Compound, System, Method, Remark, Result
substitutional Cu at the Si site 4.4 Å below the Co/Si-terminated CoSi(100) surface, -, r2SCAN+rVV10 on rescaled rev-vdW-DF2 geometries, the same calculation in rev-vdW-DF2 missed its lab check on pure metals; the slab may have a lower magnetic state; the clean slab may be magnetic, energy to replace one silicon atom with copper using the elemental solids as reservoirs 1.77 eV
Mo(100) with one top-layer Mo atom replaced by B, -, RPBE on rescaled rev-vdW-DF2 geometries, "the same calculation in rev-vdW-DF2 missed its lab check on pure metals; run without spin, though it may be magnetic", "ΔE_sub (B from BH3(g) − 3/2 H2(g), Mo to Mo(s)) -1.32 eV; E_segr from a like site at 4.6 Å depth to this site (negative if exothermic) -2.79 eV"
stepped Ir(211) with one Ir atom at a depth of 2.2 Å replaced by Hf, -, r2SCAN+rVV10 on rescaled rev-vdW-DF2 geometries, the same calculation in rev-vdW-DF2 missed its lab check on pure metals, energy to replace one iridium atom with hafnium using the elemental solids as reservoirs -3.08 eV; E_segr from a like site at 4.6 Å depth to this site (negative if exothermic) -0.63 eV
F in place of one Rh atom 5.2 Å below the Rh(110) surface, -, rev-vdW-DF2, this method missed its lab check on pure metals, "substitution energy of F for Rh (F referenced to gas-phase HF minus ½ H2, Rh to solid Rh) 3.57 eV"
S substituting for one Cu atom at a depth of 4.1 Å in Cu(111), -, r2SCAN+rVV10 on rescaled rev-vdW-DF2 geometries, the same calculation in rev-vdW-DF2 missed its lab check on pure metals, "reaction energy for substituting S for Cu, consuming H2S(g) and releasing H2(g) and Cu(s) 0.72 eV"
In in place of one Si atom 0.3 Å below the Ni/Si-terminated NiSi(111) surface, axes b < a < c, rev-vdW-DF2, this method missed its lab check on pure metals, "ΔE_sub (In from InH3(g) − 3/2 H2(g), Si to Si(s)) -2.08 eV; E_segr from a like site at 4.9 Å depth to this site (negative if exothermic) -1.27 eV"
Al(111) with one top-layer Al atom replaced by Si, -, BEEF-vdW on rescaled rev-vdW-DF2 geometries, the same calculation in rev-vdW-DF2 missed its lab check on pure metals, energy to replace one aluminum atom with silicon using the elemental solids as reservoirs 0.41 eV; E_segr from a like site at 4.7 Å depth to this site (negative if exothermic) -0.09 eV
substitutional H on one Si site 0.5 Å below the Si-terminated (112) surface of tetragonal WSi2, "H sits at the side of the vacancy, whose formation is included", r2SCAN+rVV10 on rescaled rev-vdW-DF2 geometries, "the same calculation in rev-vdW-DF2 missed its lab check on pure metals; a whole plane shifted sideways, so it may depend on the slab's size", "substitution energy (H taken from gaseous ½ H2, Si returned to solid Si) 0.63 eV; E_segr from a like site at 4.4 Å depth to this site (negative if exothermic) -1.61 eV"
Mo on Ni's site in amorphous Ni50Zr50, mean over sites, PBEsol on r2SCAN geometries, not checked against measurements; a learned potential made the glass; only 2 sites gave a value, substitution energy relative to bulk Mo and bulk Ni 1.41 eV
ScSi(010) slab with one F atom substituted at the Si site 2.1 Å below its Sc-terminated surface, "axes c < a < b, F relaxes off the site", RPBE on rescaled rev-vdW-DF2 geometries, the same calculation in rev-vdW-DF2 missed its lab check on pure metals, "substitution energy of F for Si (F referenced to gas-phase HF minus ½ H2, Si to solid Si) 0.46 eV; E_segr from a like site at 5.4 Å depth to this site (negative if exothermic) -0.12 eV"
one W-for-Si substitution 3.1 Å deep in PtSi(011) with Si termination, "b < a < c setting, W relaxes off-site", BEEF-vdW on rescaled rev-vdW-DF2 geometries, the same calculation in rev-vdW-DF2 missed its lab check on pure metals; a host atom moved far off its site, energy to replace one silicon atom with tungsten using the elemental solids as reservoirs 2.72 eV; E_segr from a like site at 5.1 Å depth to this site (negative if exothermic) -0.81 eV
Cl in place of one Mo atom 4.1 Å below the Si-terminated Mo3Si(110) surface, -, rev-vdW-DF2, this method missed its lab check on pure metals, "substitution energy of Cl for Mo (Cl referenced to gas-phase HCl minus ½ H2, Mo to solid Mo) 4.09 eV"
C in place of one Ta atom 1.2 Å below the Si-terminated TaSi2(10-12) surface, C relaxes off the site, r2SCAN+rVV10 on rescaled rev-vdW-DF2 geometries, "the same calculation in rev-vdW-DF2 missed its lab check on pure metals; metastable, as the impurity lies lower away from the site", "substitution energy of C for Ta (C referenced to gas-phase CH4 minus 2 H2, Ta to solid Ta) 5.08 eV"
Pd substituting for one Ru atom at a depth of 4.2 Å in Ru(0001), -, rev-vdW-DF2, this method missed its lab check on pure metals, energy to replace one ruthenium atom with palladium using the elemental solids as reservoirs 0.44 eV
one Mg-for-Si substitution 1.9 Å deep in NbSi2(10-12) with Si termination, -, rev-vdW-DF2, this method missed its lab check on pure metals, energy to replace one silicon atom with magnesium using the elemental solids as reservoirs 1.95 eV; E_segr from a like site at 4.1 Å depth to this site (negative if exothermic) 0.38 eV
Ag in place of one Pd atom 3.9 Å below the Pd(100) surface, -, BEEF-vdW on rescaled rev-vdW-DF2 geometries, the same calculation in rev-vdW-DF2 missed its lab check on pure metals, energy to replace one palladium atom with silver using the elemental solids as reservoirs -0.06 eV
substitutional Ru at the Si site 3.8 Å below the Co/Si-terminated CoSi2(110) surface, -, RPBE on rescaled rev-vdW-DF2 geometries, the same calculation in rev-vdW-DF2 missed its lab check on pure metals, energy to replace one silicon atom with ruthenium using the elemental solids as reservoirs 0.76 eV
one Hf-for-Si substitution 2.7 Å deep in IrSi(011) with Si termination, unit cell with b < a < c, RPBE on rescaled rev-vdW-DF2 geometries, "the same calculation in rev-vdW-DF2 missed its lab check on pure metals; a whole plane shifted sideways, so it may depend on the slab's size", energy to replace one silicon atom with hafnium using the elemental solids as reservoirs -0.19 eV
Hf filling a single Ni vacancy 3.8 Å beneath the δ-Ni2Si(100) surface with Ni termination, unit cell with b < a < c, r2SCAN+rVV10 on rescaled rev-vdW-DF2 geometries, "the same calculation in rev-vdW-DF2 missed its lab check on pure metals; the clean slab may be magnetic; a whole plane shifted sideways, so it may depend on the slab's size", "Hf-for-Ni substitutional energy E_subst (reference states: pure solid Hf, pure ferromagnetic solid Ni) 1.13 eV"
ruthenium replacing one titanium atom 2.8 Å below the C54 TiSi2(131) surface terminated by silicon and titanium, indexed with a < b < c, RPBE on rescaled rev-vdW-DF2 geometries, the same calculation in rev-vdW-DF2 missed its lab check on pure metals, energy to replace one titanium atom with ruthenium using the elemental solids as reservoirs 0.44 eV; E_segr from a like site at 4.6 Å depth to this site (negative if exothermic) 0.20 eV
Cl in place of one Ni atom in the top plane of the ferromagnetic Ni(111) surface, Cl does not stay on-site when relaxed, r2SCAN+rVV10 on rescaled rev-vdW-DF2 geometries, "the same calculation in rev-vdW-DF2 missed its lab check on pure metals; metastable, as the impurity lies lower away from the site", "energy to replace nickel with chlorine, using ferromagnetic solid nickel and gas-phase HCl minus ½ H2 as reservoirs -0.47 eV; E_segr from a like site at 4.0 Å depth to this site (negative if exothermic) -3.68 eV"
W(110) with one top-layer W atom replaced by H, "H sits at the side of the vacancy, whose formation is included", r2SCAN+rVV10 on rescaled rev-vdW-DF2 geometries, "the same calculation in rev-vdW-DF2 missed its lab check on pure metals; metastable, as the impurity lies lower away from the site", "substitution energy (H taken from gaseous ½ H2, W returned to solid W) 1.17 eV; E_segr from a like site at 4.4 Å depth to this site (negative if exothermic) -2.11 eV"
Al/Ir-terminated IrAl(110) with one Al atom 4.4 Å below the surface replaced by Si, -, r2SCAN+rVV10 on rescaled rev-vdW-DF2 geometries, the same calculation in rev-vdW-DF2 missed its lab check on pure metals, energy to replace one aluminum atom with silicon using the elemental solids as reservoirs 1.08 eV
Mg in place of one Rh atom 0.2 Å below the Al/Rh-terminated RhAl(110) surface, Mg relaxes off the site, BEEF-vdW on rescaled rev-vdW-DF2 geometries, the same calculation in rev-vdW-DF2 missed its lab check on pure metals, energy to replace one rhodium atom with magnesium using the elemental solids as reservoirs 1.06 eV; E_segr from a like site at 4.3 Å depth to this site (negative if exothermic) -1.68 eV